DFT results

Within HSE06, a (110) slab of ordered LiBr$_{0.5}$I$_{0.5}$ (No. 122) (8.6 Å film) is found to have a mean nearest-neighbour distance of 2.523 Å, a film thickness t from the outermost nuclear positions of 6.841 Å and a shortest interatomic distance of 2.416 Å.
A (11$\bar{2}$0) slab of SnVO$_{2}$ (No. 166) (7.6 Å film) was studied in r²SCAN, where its mean nearest-neighbour distance equals 1.988 Å, its film thickness t from the outermost nuclear positions equals 6.439 Å and its shortest interatomic distance equals 1.800 Å.
A (001) slab of Fe$_{5}$C$_{2}$ (No. 15) (12.2 Å film) was studied in PBEsol, where its mean nearest-neighbour distance equals 1.938 Å, its film thickness t from the outermost nuclear positions equals 11.16 Å and its shortest interatomic distance equals 1.884 Å.
A (010) slab of SnPb$_{4}$S$_{4}$Se (No. 44) (11.8 Å film) was studied in HSE06, where its mean nearest-neighbour distance equals 2.689 Å, its film thickness t from the outermost nuclear positions equals 9.576 Å and its shortest interatomic distance equals 2.544 Å.
The (001) surface of CaPdIn2 (Cmcm) (7.7 Å film) was studied in r²SCAN, where its mean nearest-neighbour distance equals 2.782 Å, its film thickness t from the outermost nuclear positions equals 6.760 Å and its shortest interatomic distance equals 2.734 Å.
A (11$\bar{2}$0) slab of AlCu$_{2}$ (No. 164) (8.2 Å film) was studied in r²SCAN, where its mean nearest-neighbour distance equals 2.477 Å, its film thickness t from the outermost nuclear positions equals 6.497 Å and its shortest interatomic distance equals 2.462 Å.
Within HSE06, the (010) surface of BaNb2O6 (C2/m) (7.8 Å film) is found to have a mean nearest-neighbour distance of 1.924 Å, a film thickness t from the outermost nuclear positions of 6.379 Å and a shortest interatomic distance of 1.766 Å.
A (11$\bar{2}$0) slab of Zn$_{2}$TlCsSb$_{2}$ (No. 164) (9.0 Å film) was studied in HSE06, where its mean nearest-neighbour distance equals 2.872 Å, its film thickness t from the outermost nuclear positions equals 8.121 Å and its shortest interatomic distance equals 2.498 Å.
Within PBEsol, the (100) surface of InGa4Al (C2/m) (6.8 Å film) is found to have a mean nearest-neighbour distance of 2.718 Å, a film thickness t from the outermost nuclear positions of 5.395 Å and a shortest interatomic distance of 2.638 Å.
Within r²SCAN, a (100) slab of CrMoW (No. 129) (4.6 Å film) is found to have a mean nearest-neighbour distance of 2.473 Å, a film thickness t from the outermost nuclear positions of 2.919 Å and a shortest interatomic distance of 2.298 Å.
Within r²SCAN, a (0001) slab of Zn$_{3}$Ca$_{2}$Sr$_{2}$ (No. 166) (8.8 Å film) is found to have a mean nearest-neighbour distance of 3.148 Å, a film thickness t from the outermost nuclear positions of 6.737 Å and a shortest interatomic distance of 3.051 Å.
A (11$\bar{2}$0) slab of Al$_{6}$Cu$_{3}$Rh (No. 156) (4.1 Å film) was studied in r²SCAN, where its mean nearest-neighbour distance equals 2.465 Å, its film thickness t from the outermost nuclear positions equals 2.233 Å and its shortest interatomic distance equals 2.439 Å.
A (010) slab of CoZr$_{2}$Si$_{2}$ (No. 12) (7.7 Å film) was studied in r²SCAN, where its mean nearest-neighbour distance equals 2.430 Å, its film thickness t from the outermost nuclear positions equals 6.274 Å and its shortest interatomic distance equals 2.167 Å.
Within r²SCAN, the (010) surface of NbV2C (Cmcm) (13.2 Å film) is found to have a mean nearest-neighbour distance of 2.245 Å, a film thickness t from the outermost nuclear positions of 12.19 Å and a shortest interatomic distance of 2.175 Å.
A sheet of RuI$_{3}$ (No. 162) (2 layers) was studied in r²SCAN+D3(BJ), where its mean nearest-neighbour distance equals 2.679 Å, its thickness excluding van der Waals radii equals 9.599 Å and its avg. interlayer spacing equals 6.541 Å.
A (100) film of CuIr (about 11 Å thick ({111} on the underlying cubic axes), with Al for the outermost Cu) was studied in PBEsol, where its mean nearest-neighbour distance equals 2.568 Å, its thickness excluding van der Waals radii equals 9.045 Å and its nearest-neighbour separation between a substitutional atom and the host film equals 2.616 Å.
A (100) slab of GaCuZr (No. 62) (6.5 Å film) was studied in r²SCAN, where its mean nearest-neighbour distance equals 2.517 Å, its film thickness t from the outermost nuclear positions equals 5.783 Å and its shortest interatomic distance equals 2.402 Å.
The (10-10) surface of TaMo5 (P-3m1) (3.9 Å film) was studied in r²SCAN, where its mean nearest-neighbour distance equals 2.447 Å, its film thickness t from the outermost nuclear positions equals 2.256 Å and its shortest interatomic distance equals 2.318 Å.
A (001) slab of B1 USb (18.3 Å film) was studied in PBEsol, where its mean nearest-neighbour distance equals 3.030 Å, its film thickness t from the outermost nuclear positions equals 15.81 Å and its shortest interatomic distance equals 2.967 Å.
Within r²SCAN, a (100) slab of Zr$_{6}$C$_{2}$N (No. 136) (10.8 Å film) is found to have a mean nearest-neighbour distance of 2.252 Å, a film thickness t from the outermost nuclear positions of 9.948 Å and a shortest interatomic distance of 2.130 Å.
Within HSE06, a (11$\bar{2}$0) slab of ZnCaOS (No. 186) (5.6 Å film) is found to have a mean nearest-neighbour distance of 2.047 Å, a film thickness t from the outermost nuclear positions of 4.031 Å and a shortest interatomic distance of 1.830 Å.
Within PBEsol, a (100) film of NiScC$_{2}$ (about 8 Å thick, with Cu for the outermost Ni) is found to have a mean nearest-neighbour distance of 1.728 Å, a thickness excluding van der Waals radii of 6.817 Å and a nearest-neighbour separation between a substitutional atom and the host film of 2.066 Å.
A sheet of NbWS3Se (Pm) (1 layer) was studied in r²SCAN+D3(BJ), where its mean nearest-neighbour distance equals 2.437 Å, its thickness excluding van der Waals radii equals 3.251 Å, its a equals 3.299 Å and its lattice constant b equals 5.715 Å.
Within HSE06, the (11-20) surface of RbZnP (P-6m2) (10.1 Å film) is found to have a mean nearest-neighbour distance of 2.630 Å, a film thickness t from the outermost nuclear positions of 9.403 Å and a shortest interatomic distance of 2.203 Å.